Formula	Symmetry	Case	Functional	Remark	Isotropic ²⁷Al hyperfine coupling a [MHz]	Axial ²⁷Al hyperfine coupling b (A∥ = a + 2b) [MHz]
wurtzite AlN	P63mc	C on N's site next to Ge on Al's site, charge +1, spin 1/2, about Cs symmetry, nucleus: Al with 3 N at 1.87 to 1.91 Å and 1 C at 1.97 Å, 1.97 Å from the atom with the most spin, mean of 2 alike	PBEsol on HSE06 geometries	the isotropic part lacks core polarization	-13.8	3.00